DFT results

optB88-vdW//rev-vdW-DF2 gives the reaction CH3OH* → CH2OH* + H* on Mo(110) precovered with 5.3 Cl per nm² (1.12 nm² cell) (remark: the same calculation in rev-vdW-DF2 missed its lab check on clean surfaces' barriers; the layer rearranges into a higher form than its reference, and a lower one may exist; the barrier may be too high, as the path starts above the reactants' lowest state) a reverse activation barrier from the separately adsorbed products of 0.96 eV.